We ran r²SCAN on interstitial argon in ferroelectric LiTaO$_{3}$ (remark: the guest may have taken a host atom's site) and found that its distance from the Ar atom to its nearest neighbour, Li (charge +4) is 2.19 Å, its distance from the Ar atom to its nearest neighbour, Li (charge +3) is 2.18 Å, its distance from the Ar atom to its nearest neighbour, Li (charge +2) is 2.20 Å and its distance from the Ar atom to its nearest neighbour, O (charge 0) is 2.40 Å.